Calculated properties

Crystal & Case & Theory & Remark & Result \\
\hline
(101)-oriented alpha-cristobalite SiO$_{2}$ with 4.9 Q3 Si-OH surface sites per nm² & band of the umbrella of CH3 bonded to O (2 modes per cell) at the reacting site after the step O-Hf(OMe)3* + H2O → O-Hf(OH)(OMe)2* + MeOH (earlier: Hf(OMe)4 monomer binds at O-H and loses OMe as MeOH), cell area 1.6 nm² & rev-vdW-DF2 & not checked against measurements; the product may have lower forms & per-cell infrared absorption intensity for light polarized normal to the surface 1.2 km/mol \\
hydroxylated m-HfO$_{2}$($\bar{1}$11) (2.3 terminal OH and 2.3 μ-OH per nm²) & band of the symmetric Hf-O stretch of OH bonded to two Hf (mixed with the antisymmetric Hf-O stretch of O bonded to four Hf; one mode per cell) at the reacting site after the step O-HfCl3* + H2O → O-HfCl2(OH)* + HCl (earlier: HfCl4 binds at O-H and loses Cl as HCl), cell area 1.3 nm² & PBEsol & not checked against measurements; the product may have lower forms; less sure, as it couples to atoms that were held; rough, from few k-points & infrared intensity per cell, sum of the two in-plane polarizations 310 km/mol \\
a-InGaZnO$_{4}$ terminated by OH at an areal density of 6.9 nm⁻² & band of the O-H stretch of OH bonded to Ga (one mode per cell) at the reacting site before the step O-H* + O-Si(SiCl3)Cl2* → (O)2Si(SiCl3)Cl* + HCl (earlier: Si2Cl6 binds at O-H and loses Cl as HCl; SiCl3 = trichlorosilyl), cell area 1.2 nm² & PBEsol & not checked against measurements; one small patch, and a learned potential made the glass; rough, from few k-points & infrared intensity per cell, sum of the two in-plane polarizations 26 km/mol \\
(0001) surface of β-Si$_{3}$N$_{4}$ bearing 6.0 NH$_{2}$ and 6.0 NH per square nanometer & band of the rock of CH2 bonded to C and Si (mixed with the rock of CH2 bonded to two C; one mode per cell) at the reacting site after the step N-H* + Si(nPr)(OMe)3 → N-Si(nPr)(OMe)2* + MeOH, cell area 1.5 nm² & rev-vdW-DF2 & not checked against measurements; the product may have lower forms & per-cell infrared absorption intensity for light polarized normal to the surface 2.6 km/mol \\
Ir(111) (clean) & band of the skeletal bend at N bonded to two C and two Ir (mixed with the rock of CH3 bonded to N; the highest in wavenumber of 3 such; one mode per cell) at the reacting site before the step NMe2* + H* → HNMe2 (earlier: HNMe2 dissociates at a bond to H), cell area 1.0 nm² & r2SCAN+rVV10 & not checked against measurements & per-cell infrared absorption intensity for light polarized normal to the surface 0.0 km/mol \\
Si(100)-(2×1) with the dangling bond of each dimer atom saturated by H & band of the symmetric stretch of H bonded to Ru and Si (mixed with the antisymmetric stretch of H bonded to Ru and Si; one mode per cell) at the reacting site after the step Si-H* + Ru(EtCp)(dmpd) → Si-Ru(EtCp)* + Hdmpd (dmpd = 2,4-dimethylpentadienyl), cell area 1.2 nm² & r2SCAN+rVV10 & not checked against measurements; the product may have lower forms & per-cell infrared absorption intensity for light polarized normal to the surface 8.9 km/mol \\
Ru(0001) with 0.25 ML of O in hcp hollows, (2×2) & band of the Pt-C stretch of CH3 bonded to Pt (one mode per cell) at the reacting site after the step Pt(MeCp)Me3 → Pt(MeCp)Me2* + Me*, cell area 1.0 nm² & r2SCAN+rVV10 & not checked against measurements; the product may have lower forms & per-cell infrared absorption intensity for light polarized normal to the surface 0.8 km/mol \\
Mo(110) (clean) & band of the antisymmetric N-C stretch of CH3 bonded to N (mixed with the rock of CH3 bonded to N; one mode per cell) at the reacting site before the step NMe2* + H* → HNMe2 (earlier: HNMe2 dissociates at a bond to H), cell area 1.1 nm² & PBEsol & not checked against measurements & per-cell infrared absorption intensity for light polarized normal to the surface 0.0 km/mol \\
AlN(10$\bar{1}$0) surface with each top-layer Al capped by one NH$_{2}$ and each top-layer N by one H & band of the N-C stretch of CH3 bonded to N (mixed with the C-C stretch of CH3 bonded to C; the 3rd highest in wavenumber of 3 such; 2 modes per cell) at the reacting site after the step N-H* + Hf(NEtMe)4 → N-Hf(NEtMe)3* + HNEtMe, cell area 0.9 nm² & r2SCAN+rVV10 & not checked against measurements; noisy force constants; the product may have lower forms & per-cell infrared absorption intensity for light polarized normal to the surface 4.0 km/mol \\
fully passivated Ge(100)-2×1 with one SH on each dimer atom along one side of the row and one H on each along the other & band of the bend of SH bonded to Ge (2 modes per cell) at the reacting site before the step S-H* + MoO2Cl2 → S-MoO2Cl* + HCl, cell area 1.3 nm² & PBEsol & not checked against measurements; rough, from few k-points & infrared intensity per cell, sum of the two in-plane polarizations 300 km/mol \\
hydroxylated α-Al2O3(0001), with 15.3 bridging OH per nm² & band of the bend of OH bonded to three Al (the lower in wavenumber of 2 such; one mode per cell) at the reacting site after the step O-SiMe3* + AlMe3 → O-AlMe2* + SiMe4 (earlier: SiMe3(NMe2) binds at O-H and loses NMe2 as HNMe2), 1.4 nm² cell & PBEsol & not checked against measurements; the product may have lower forms; less sure, as it couples to atoms that were held & per-cell infrared absorption intensity for light polarized normal to the surface 17 km/mol \\